Formula	Space group	Functional	Remark	net magnetization [μ_B/atom]
Sc2SeS	P63/mmc, No. 194	DFT-r2SCAN	-	0.0
Zr3NbO3NS4	P21	DFT-r2SCAN	-	0.0
CdGa2SnP4	I-4	r²SCAN+rVV10	-	0.0
Rb2ZnAlAs2Br	P3m1, No. 156	DFT-r2SCAN	-	0.0
PbMnVO5	Pbam, No. 55	DFT-r2SCAN	-	0.0
Mg2NbO2F3	Pnma, No. 62	DFT-r2SCAN	-	0.0
GaAsHBr	P3m1	HSE06+D3	-	0.0
Rb4Bi3SbF16	P1, No. 1	DFT-PBEsol	-	0.0
ZnSb2Te	R3m, No. 160	DFT-HSE06	-	0.0
Sr7Pb2Be6Ti8O31	P2, No. 3	DFT-r2SCAN	-	0.0
Sb8Se3	R-3m, No. 166	r²SCAN+D4	-	0.0
Li11MgSi4	P-43m	DFT-r2SCAN	-	0.0
Cs3Rh2Cl9	P63/mmc, No. 194	r²SCAN+rVV10	-	0.0
Zn2SnP2Te	I-4m2, No. 119	r²SCAN+rVV10	-	0.0
CsNi2CoO6	P-31m	r²SCAN+U	-	0.0
Ba6SrCa2Al6O18	R-3m, No. 166	DFT-r2SCAN	-	0.0
Sc4SbTe3	Pm-3m	r²SCAN+rVV10	-	0.0
Bi3Ti3O11	Pn-3, No. 201	DFT-PBEsol	-	0.0
K2TlW2Mo2O12	P-4m2, No. 115	DFT-r2SCAN	-	0.0
Sr3MnV2O8	Pmc21, No. 26	DFT-r2SCAN	the magnetic order is undecided	0.3
Cu6Zn3As4S12	R3, No. 146	r²SCAN+rVV10	-	0.0
YBiCl6	R3	DFT-r2SCAN	-	0.0
PbY4Si3O13	P63, No. 173	DFT-r2SCAN	-	0.0
Na5Sr2N	R-3m, No. 166	DFT-r2SCAN	-	0.0